Computed values

compound, space group, theory, result
Rb4NpPu3O12, "Immm, no. 71", r2SCAN meta-GGA, magnitude of m_s(Np) with SOC 0.94 μ_B
K3Pu(BO3)2, C2/m, r2SCAN meta-GGA, magnitude of m_s(Pu) with SOC 4.28 μ_B; total spin magnetic moment with spin-orbit coupling 4.86 μB per formula unit
Mn2SnF6, "C2/m, no. 12", r²SCAN+U, magnitude of m_s(Mn) with SOC 4.21 μ_B
CrSnF4, "I41md, no. 109", r²SCAN+U, magnitude of m_s(Cr) with SOC 3.16 μ_B; total spin magnetic moment with spin-orbit coupling 4.00 μB per formula unit
Ba3MnPuS6, R-3c, r²SCAN+rVV10, magnitude of m_s(Mn) with SOC 4.16 μ_B; magnitude of m_s(Pu) with SOC 4.01 μ_B; total spin magnetic moment with spin-orbit coupling 8.83 μB per formula unit
V2RhIr, P4/mmm, r2SCAN meta-GGA, magnitude of m_s(V) with SOC 0.55 μ_B
Na2CaPuO4, P2/m, r2SCAN meta-GGA, magnitude of m_s(Pu) with SOC 3.34 μ_B
FePd2Te2, "Ibam, no. 72", r2SCAN meta-GGA, magnitude of m_s(Fe) with SOC 2.95 μ_B; total spin magnetic moment with spin-orbit coupling 2.89 μB per formula unit
CoNi2RhIr, "P21/m, no. 11", r2SCAN meta-GGA, magnitude of m_s(Co) with SOC 2.12 μ_B; magnitude of m_s(Ni) with SOC 0.83 μ_B; magnitude of m_s(Rh) with SOC 0.58 μ_B; magnitude of m_s(Ir) with SOC 0.49 μ_B; total spin magnetic moment with spin-orbit coupling 4.59 μB per formula unit
Tl3Hg2USe6, C2/m, r²SCAN+rVV10, magnitude of m_s(U) with SOC 1.28 μ_B
Zr3TiSn2, Ibam, r2SCAN meta-GGA, magnitude of m_s(Ti) with SOC 1.01 μ_B
SrNiIr, Imma, r2SCAN meta-GGA, magnitude of m_s(Ni) with SOC 0.28 μ_B; total spin magnetic moment with spin-orbit coupling 0.31 μB per formula unit
Ba2ScUS6, "P21/c, no. 14", r²SCAN+rVV10, magnitude of m_s(U) with SOC 1.05 μ_B
Sr2USe4, "Pbam, no. 55", r²SCAN+rVV10, magnitude of m_s(U) with SOC 1.88 μ_B
TlMnCrI6, P312, r²SCAN+U+rVV10, magnitude of m_s(Mn) with SOC 4.61 μ_B; magnitude of m_s(Cr) with SOC 3.25 μ_B; total spin magnetic moment with spin-orbit coupling 8.02 μB per formula unit
LiCrHfS4, Imma, r2SCAN meta-GGA, magnitude of m_s(Cr) with SOC 2.78 μ_B
Cs2CuPuI6, "C2/m, no. 12", r²SCAN+U, magnitude of m_s(Pu) with SOC 4.76 μ_B
Co8Pt3, "C2/m, no. 12", r2SCAN meta-GGA, magnitude of m_s(Pt) with SOC 0.35 μ_B; total spin magnetic moment with spin-orbit coupling 16.21 μB per formula unit
Ba2LuCmO6, "Fm-3m, no. 225", r2SCAN meta-GGA, Cm spin moment magnitude (with SOC) 4.89 μ_B; total spin magnetic moment with spin-orbit coupling 4.85 μB per formula unit
BaCoPdSb2, P4/nmm, r2SCAN meta-GGA, magnitude of m_s(Co) with SOC 1.82 μ_B
Tl6MnNbS8, "P-43m, no. 215", r²SCAN+rVV10, magnitude of m_s(Mn) with SOC 1.89 μ_B; total spin magnetic moment with spin-orbit coupling 1.99 μB per formula unit
Fe2SnBr8, "C2/m, no. 12", r²SCAN+U+rVV10, magnitude of m_s(Fe) with SOC 3.84 μ_B; magnitude of m_s(Br) with SOC 0.13 μ_B
FePtO4, "Cmmm, no. 65", r²SCAN+U, magnitude of m_s(Fe) with SOC 3.87 μ_B; magnitude of m_s(O) with SOC 0.15 μ_B
Ti8CrSb2, Immm, r2SCAN meta-GGA, magnitude of m_s(Cr) with SOC 0.49 μ_B
Tl2MnCl5, "Cm, no. 8", r²SCAN+U+rVV10, magnitude of m_s(Mn) with SOC 3.71 μ_B; total spin magnetic moment with spin-orbit coupling 4.00 μB per formula unit
CrCo2Ir, "P4/mmm, no. 123", r2SCAN meta-GGA, magnitude of m_s(Cr) with SOC 2.83 μ_B; magnitude of m_s(Co) with SOC 1.72 μ_B; magnitude of m_s(Ir) with SOC 0.50 μ_B; total spin magnetic moment with spin-orbit coupling 0.72 μB per formula unit
Cr3Pt12Al, "P4/mmm, no. 123", r2SCAN meta-GGA, magnitude of m_s(Cr) with SOC 3.10 μ_B; total spin magnetic moment with spin-orbit coupling 9.06 μB per formula unit
LiCm(CO3)2, "C2/c, no. 15", r2SCAN meta-GGA, Cm spin moment magnitude (with SOC) 6.37 μ_B; total spin magnetic moment with spin-orbit coupling 6.84 μB per formula unit
AgCrHfS4, "P2, no. 3", r2SCAN meta-GGA, magnitude of m_s(Cr) with SOC 2.75 μ_B
RbBiCrI6, C2, r²SCAN+U+rVV10, magnitude of m_s(Cr) with SOC 3.73 μ_B
Ca3EuPt2Si6, "P6/mmm, no. 191", r2SCAN meta-GGA, magnitude of m_s(Eu) with SOC 6.68 μ_B
FePdAu, "I4mm, no. 107", r2SCAN meta-GGA, magnitude of m_s(Fe) with SOC 3.31 μ_B; magnitude of m_s(Pd) with SOC 0.29 μ_B; total spin magnetic moment with spin-orbit coupling 3.54 μB per formula unit